Calculated properties

In the lab, FeBO3 (R-3c) shows an ordered moment of 4.7 μB (for Fe, 77 K). Calculations on calcite-type FeBO3 [R-3c] with PBE+U yield a spin moment of Fe of 3.96 μB.